formula & symmetry & case & functional & remark & lattice thermal conductivity at 300 K (with only the defect's mass change) [W/(m K)] \\
\hline
3C-SiC & F-43m & Hf on C's site, charge +2, Hf relaxed off the site, like an interstitial beside a vacancy, no free-carrier scattering, 1e20 defects/cm³ & HSE06 (partly with r²SCAN force constants) + T-matrix and Boltzmann transport & the same calculation in r2SCAN missed its lab check on dopants that give free carriers; may not be converged in the phonon mesh; from a small supercell, whose images affect the defect strongly & 172 \\